Calculated properties

monoclinic IrGeAs (space group P2$_1$/c, #14) by DFT-r2SCAN → volume 17.1 Å³ per atom
trigonal WSeS (space group P$\bar{3}$m1, #164) by a photodiode's simulation (drift-diffusion, with HSE06's gap and carriers and r2SCAN+rVV10's spectrum) → bandwidth-efficiency product 0.00 GHz
CuAu2RuO4 (space group P2/m) by r2SCAN+U → volume 12.6 Å³ per atom
tetragonal VFe$_4$Co (space group P4/mmm, #123) by DFT-PBEsol → mean spin polarisation of a current that phonons alone scatter 44 %, largest spin polarisation along any direction of a current that phonons alone scatter 51 %, size of the mean spin polarisation of a current that phonons alone scatter 44 %, phonon-limited resistivity at 300 K along the best direction 11.43 μΩ cm